First-principles data

Q: What does DD-PBE0 + transition-state theory with r2SCAN prefactors give for V_O defect in amorphous InGaZnO$_{4}$ (number of atoms: 168, sample index: 5) (remark: a learned potential made the glass; not checked against measurements; corrected for the glass's own relaxation)?
A: The defect diffusivity at 100 °C in charge state +2, as log10(D in cm²/s) is -17.6, the defect diffusivity at 200 °C in charge state +2, as log10(D in cm²/s) is -14.2, the defect diffusivity at 300 °C in charge state +2, as log10(D in cm²/s) is -12.0 and the defect diffusivity at 400 °C in charge state +2, as log10(D in cm²/s) is -10.4.